Simulation summary

[r2SCAN] V6SiAs (Pm-3): resistivity ρ at 300 K = 102 uOhm cm
[r2SCAN] Pd-Cu-Au-Zn compound Pd6CuAu2Zn3 (No. 65), at 10 GPa: cell length a = 4.049 Å, lattice parameter b = 12.15 Å, unit-cell edge length c = 6.764 Å, theoretical density = 12.90 g/cm^3, average distance from each atom to its closest neighbor = 2.578 Å, minimum distance from Pd to its nearest neighbors = 2.526 Å
[PBEsol] Ba2La2O2S3 (No. 12), on the lattice of Sr2La2O2S3: lowest zone-centre optic mode frequency (negative when imaginary) = 71.40 cm-1, relative permittivity εr (electronic contribution, averaged over directions) = 5.137, orientationally averaged refractive index in the long-wavelength limit = 2.267
[PET-MAD-S 1.6 (machine-learned potential)] ZnLa2 (Cmcm), on the lattice of MgLa2 (remark: doubtful: it relaxed to a cell whose proportions differ from the given one's by over 8%): lowest zone-centre optic mode frequency (negative when imaginary) = -34.80 cm-1
[HSE06] Cs3Ag2Cl2Br3 (No. 139), -2% uniaxial strain along [110]: calculated minimum vertical band gap = 3.945 eV
[r2SCAN] MgZnS2 (P3m1), at 8 GPa: lattice thermal conductivity at 300 K, averaged over x, y and z = 14.56 W m-1 K-1, basal-plane (⊥ c) lattice thermal conductivity at T = 300 K = 15.85 W m-1 K-1, c-axis lattice thermal conductivity at 300 K = 11.99 W m-1 K-1, average lattice thermal conductivity of the isotopically pure crystal at 300 K = 15.32 W m-1 K-1
[HSE06] HgPbSe2 (P-4m2), +1% biaxial strain in the (110) plane: calculated minimum vertical band gap = 1.302 eV, E_strained − E_unstrained = 0.475 meV/atom, mean biaxial stress (tension positive) = 0.222 GPa
[HSE06] sodium cadmium tin sulfide (Na2CdSnS4) (No. 82), +1.12% shear strain between [110] and [001]: calculated minimum vertical band gap = 3.012 eV